DFT results

r2SCAN, initial state alone predicts that Ag4TeSeS6 (Cm) (element: S) has a mean initial-state EB(S 2p3/2) of 162.06 eV and a range of initial-state S 2p3/2 binding energies across sites of 2.71 eV.